Q: What does PBEsol give for ordered Sc₀.₅In₀.₅N [Pmn2₁] (periodic 2/2 multilayer)?
A: The B0 is 141 GPa.

Q: What does rigid-ion Morse (force field) give for ordered Mg₀.₅Zn₀.₅O [P4/mmm] (periodic 1/1 multilayer)?
A: The B0 is 178 GPa.

Q: What does MACE-MPA-0 (machine-learned potential) give for Ti₂CdAu [P2₁/m] (periodic 2/2 multilayer)?
A: The B0 is 118 GPa.

Task: estimate the MACE-MPA-0 (machine-learned potential) result for ordered Ba₀.₅Sr₀.₅CaAg [C2/m] (periodic 2/2 multilayer).
Answer: B0 20 GPa

Task: estimate the SevenNet-0 (machine-learned potential) result for Cu₅Au₅Sn₂ [P2₁] (periodic 2/2 multilayer).
Answer: B0 111 GPa

Q: What does PBEsol give for BAl₂PSb₂ [Imm2]?
A: The B0 is 72 GPa.

Task: estimate the r2SCAN result for CaAsH [R3m].
Answer: B0 42 GPa

Task: estimate the MACE-MPA-0 (machine-learned potential) result for ordered CoZnSn₀.₅Ge₀.₅ [Amm2] (periodic 1/1 multilayer).
Answer: B0 111 GPa

Task: estimate the PET-OMat-S (machine-learned potential) result for Y₄AgAuMg₂ [P4/nmm] (periodic 2/2 multilayer).
Answer: B0 54 GPa

Q: What does MACE-MPA-0 (machine-learned potential) give for Cr2Co2AlGa [Aem2] (2 + 2 superlattice)?
A: The B0 is 136 GPa.

Task: estimate the SevenNet-l3i5 (machine-learned potential) result for CrFeNi₈ [P4/n] (periodic 2/2 multilayer).
Answer: B0 200 GPa

Task: estimate the MACE-MPA-0 (machine-learned potential) result for BaSrCaIn2Sb4 [Cm] (1 + 1 superlattice).
Answer: B0 28 GPa

Q: What does MACE-MPA-0 (machine-learned potential) give for CaCoSn [P4/nmm]?
A: The B0 is 45 GPa.

Task: estimate the MACE-MPA-0 (machine-learned potential) result for Ti2Co4CuRh [P4/mmm] (1 + 1 superlattice).
Answer: B0 209 GPa

Task: estimate the PET-OMat-S (machine-learned potential) result for FeCo2Ni2Pt [Cm] (2 + 2 superlattice).
Answer: B0 168 GPa

Task: estimate the PBEsol result for Zr₂CoNiGe₂ [Pmc2₁] (periodic 1/1 multilayer).
Answer: B0 170 GPa

Experiment gives NbSe2 (P63/mmc) a bulk modulus of 41 GPa.
Task: estimate the HSE06+D3(BJ) result for 3R-NbSe2 [R3m].
Answer: B0 60 GPa

Task: estimate the PET-OMAD-S (machine-learned potential) result for MgYCuAs₂ [P3m1].
Answer: B0 73 GPa

Task: estimate the r2SCAN result for ordered K₀.₅Na₀.₅CuTe [P-3m1].
Answer: B0 35 GPa

Task: estimate the PBEsol result for Cr₄BC [P4/mbm] (periodic 2/2 multilayer).
Answer: B0 332 GPa

Task: estimate the PET-OMat-S (machine-learned potential) result for Cu₂GeTeSe₂ [Cmc2₁].
Answer: B0 55 GPa

Q: What does SevenNet-l3i5+D3(BJ) (machine-learned potential) give for Ga₂VPO₈ [P-4] (periodic 1/1 multilayer)?
A: The B0 is 17 GPa.

Task: estimate the PET-OMat-S (machine-learned potential) result for Cs₂LaScCd₂S₆ [C2/m] (periodic 1/1 multilayer).
Answer: B0 24 GPa

Task: estimate the MACE-MPA-0 (machine-learned potential) result for PdPtB [P2/m] (2 + 2 superlattice) (remark: doubtful: it relaxed to a cell whose proportions differ from the given one's by over 8%).
Answer: B0 200 GPa

Task: estimate the MACE-MPA-0 (machine-learned potential) result for Ba2Mg4CoPt [C2/m] (2 + 2 superlattice).
Answer: B0 35 GPa

Task: estimate the MACE-MPA-0 (machine-learned potential) result for ZnGaPO [Pmc2₁].
Answer: B0 96 GPa

Q: What does PBEsol give for ordered Zr₀.₅Ti₀.₅Mn₂ [F-43m]?
A: The B0 is 211 GPa.

Task: estimate the PET-OMat-S (machine-learned potential) result for HfRh₂AsP [P-3m1] (periodic 2/2 multilayer).
Answer: B0 160 GPa

Q: What does PET-OMat-S (machine-learned potential) give for FeCoPt₆ [Fm-3m] (periodic 1/1 multilayer)?
A: The B0 is 185 GPa.

Q: What does PET-MAD-S 1.6 (machine-learned potential) give for Hf₃Zr₃GeBi₂ [P3] (periodic 2/2 multilayer)?
A: The B0 is 107 GPa.

Q: What does PET-MAD-S 1.6 (machine-learned potential) give for Li2Cd2Ag [P4/n] (2 + 2 superlattice)?
A: The B0 is 42 GPa.

Task: estimate the MACE-MPA-0 (machine-learned potential) result for CrTi₂HfC₂N₂ [Cm] (periodic 2/2 multilayer).
Answer: B0 235 GPa